| crystal | symmetry | method | result |
|---|---|---|---|
| Cs2Hg2Sb2Se3S3 | Cm | DFT (LDA) | mass per unit volume 5.979 g/cm^3; mean nearest-neighbour distance 2.718 Å; a 15.20 Å; lattice parameter b 4.137 Å; lattice parameter c 10.98 Å; conventional-cell β 90.87 degrees |
| Al3Cu4AgPt2 | Cm, monoclinic | DFT-PBE | DOS near EF (about ±0.2 eV) 0.393 states/eV per atom |